When palladium incorporated on the iridium sublattice in La2Ir3Ga [R-3m] (1 in 12) is calculated with BEEF-vdW, the density of states within about 0.4 eV of the Fermi energy is 0.551 states/eV per atom. We ran HSE06 on a neutral carbon monovacancy in Ti3Nb2CN4 [I4mm] (50-atom cell) and found that its density of states within about 0.4 eV of the Fermi energy is 0.326 states/eV per atom.